DFT results

compound & space group & method & result \\
\hline
Bi$_{2}$WO$_{6}$ & Pca2$_{1}$ & r²SCAN & calculated electronic band gap 2.57 eV \\
Hg$_{2}$BeTe$_{3}$ & Cmc2$_{1}$ & perturbation theory (r²SCAN) & electronic contribution to the dielectric constant as entered in AMSET 10.4 \\